First-principles data

r²SCAN predicts that an In atom (bonded to 5 O; 3.04 Å from the defect) at an O vacancy (charge 0; the missing O was bonded to 1 In, 1 Ga and 1 Zn; nearest metals Ga at 1.6 Å, In at 2.4 Å, Zn at 2.5 Å, Zn at 2.8 Å and In at 3.0 Å) in amorphous InGaZnO4 (cooled at 270 K/ps) (remark: not checked against measurements; a learned potential made the glass; it may ionize in a larger cell; with the core hole its sign may differ) has an initial-state In 1s binding-energy shift (relative to its element's mean in the defect-free film) of 0.08 eV and an initial-state In 1s binding-energy shift (relative to the same atom without the defect) of 0.10 eV.